DFT results

PBEsol predicts that Zn4GeSiO8 (space group I-4) (+1.5% uniaxial strain along [100]) has a volume of 12 Å³/atom.

optB88-vdW predicts that BiSbS3 (space group C2) has a hole mass (harmonic mean over directions) of 0.628 m_e.

PET-OMAD-S (machine-learned potential) gives Br1 C1 Ga1 (space group P3̄m1) (remark: doubtful: it includes the strain energy of another functional's geometry) an energy of formation of 0.0 eV/atom.

LDA gives CuAlSSe (space group R3m) (remark: without LO-TO splitting) a top optical phonon of 528 cm-1.

PBEsol predicts that rock-salt YAs (space group Fm-3m) (on the lattice of ErAs) has a density of states within about 0.2 eV of the Fermi level of 0.118 states/eV per atom.

revTPSS gives Sc2Fe17C3 (space group R-3m) (+2.4% uniaxial strain along [0001]) a density of states within about 0.4 eV of the Fermi level of 0.843 states/eV per atom, a spin polarisation near the Fermi level of -9.53 % and a largest spin moment on one atom of 2.477 μB.

PBEsol predicts that Ge3C5 (space group P-43m) has a density of 5.708 g/cm³, a mean distance to the nearest neighbour of 1.766 Å, a lattice constant a of 4.324 Å and a mean distance from the C site to its 4 nearest neighbours of 1.835 Å.

r²SCAN predicts that C2 La1 Nb1 (space group R3̄m) (cell parameters taken from YNbC₂) has a density of states at the Fermi level of 0.170 states/eV per atom and a mean Fermi velocity of 4.538 10⁵ m/s.

PBE predicts that Co2Ni2GeSi3 (space group Pm) (+3% biaxial strain in the (001) plane, other dimensions held) has a density of states within about 0.2 eV of the Fermi level of 0.406 states/eV per atom, an energy relative to the unstrained cell of 25.67 meV/atom and a mean in-plane stress, positive in tension of 10.35 GPa.

PBEsol predicts that Ru2Ni2CuAl5 (space group P2/m) (+2.4% uniaxial strain along [001]) (remark: doubtful) has a mean transverse strain of -0.687 %.

PBE gives C3 N1 Ti4 (space group Pm3̄m) (remark: without LO-TO splitting) a top optical phonon of 590 cm-1.

PET-MAD-S 1.6 (machine-learned potential) gives Ag6 Ga1 Sn1 (space group Pmm2) a lowest optical phonon at the zone centre (negative if imaginary) of 59.55 cm⁻¹.